{"compound": "GaN", "system": "(Va(Ga) + Va(N)) complex, total magnetic moment 1 μB for q = +1 and 0 μB for q = 0", "method": "DD-r2SCAN", "remark": "such values missed their lab check", "Eem^vert (e⁻ capture, initial q = +1) [eV]": 1.48, "optical ionization energy (vertical) for electron detrapping from charge 0 [eV]": 2.77, "photon energy of vertical emission on hole capture at charge 0, if radiative [eV]": 0.92, "vertical optical ionization energy, hole to the valence band, initial charge state +1 [eV]": 2.21}